Al vacancy near the amorphous Al₂O₃/amorphous InGaZnO₄ interface, in the amorphous Al₂O₃, 1.8 Å away from interface 1
functional: r²SCAN
remark: one site in one model; the glass itself may hold the carrier; includes a wider rearrangement of the stack; the same calculation in HSE06 missed its lab check
Et − Ev (-1/-3), a-InGaZnO₄: 0.32 eV

near-interface Zn_Si in an a-SiO₂/a-InGaZnO₄ stack, within a-SiO₂, 5.3 Å beyond interface 1, first shell of 4 O
functional: HISS
remark: one site in one model; involves a charge at which the stack's own anions bond to each other; the same calculation in HSE06 missed its lab check
Et − Ev (0/-2), a-InGaZnO₄: 3.08 eV

near-interface W_Ga in an a-HfO₂/a-InGaZnO₄ stack, in the amorphous InGaZnO₄, 2.8 Å away from interface 1
functional: HISS
remark: one site in one model; a metastable level in HSE06; the glass itself may hold the carrier; a lower state of another sort isn't counted
Et − Ev (+3/+2), a-InGaZnO₄: 3.47 eV